WC predicts that NaAlPH [P63mc] has a volume of 17 Å³ per atom.

PBEsol predicts that Ba3Sc2ZrO9 [P-3m1] has a volume of 14 Å³ per atom.

PBEsol predicts that Hf2ZrN2 [R-3m] has a volume of 14 Å³ per atom.

SCAN predicts that KScO2 [P63/mmc] has a volume of 14 Å³ per atom.